Formula; Space group; System; Theory; Remark; Result
CdPtSi; Pnma; -; LDA (VWN); -; electronic DOS in a window of about ±0.4 eV centered on the Fermi energy 0.324 states/eV per atom
Hf2TiInC; P2/m, monoclinic; hafnium-site sodium, 1/12 substitution; r²SCAN+SOC; doubtful: it includes the strain energy of another functional's geometry; substitution energy 1.69 eV
Mo2SSe2Te; P3m1, trigonal; neutral missing tellurium atom, 24 atoms per supercell; r²SCAN+rVV10; -; "mean radial shift ⟨Δr⟩ of the defect's first neighbours (negative if inward) -0.076 Å; maximum host-atom displacement Δr_max 0.099 Å"
V2Pd; Fd-3m; neutral V-on-Pd antisite, 24-atom cell, V-rich; DFT (PBEsol); -; defect formation energy 0.32 eV
GeBi2Se4; R-3m, rhombohedral; neutral germanium-on-bismuth antisite, +0.8% biaxial strain in the (0001) plane of the ordered structure, 28-atom supercell, referenced to the pure elements; optB88-vdW; doubtful: it includes the strain energy of another functional's geometry; defect formation energy -0.48 eV
W2CoPt5; Amm2, orthorhombic; -; r2SCAN meta-GGA; -; "R(589 nm) 61.15 %; optical constant n at 589 nm 4.442; k at 589 nm 4.015; optical constant n at 193 nm 1.332; k at 193 nm 2.171"
β-Sr2SiO4; P21/c, monoclinic; strontium-site rhenium (17-fold site), 1/16 substitution; r2SCAN meta-GGA; -; calculated gap between the highest occupied and lowest unoccupied levels 1.325 eV
tetragonal LaVO4; I41/amd; Fe substituting for V, 1 in 6; DFT (PBEsol); doubtful: two programs disagree under PBEsol; substitution energy 5.73 eV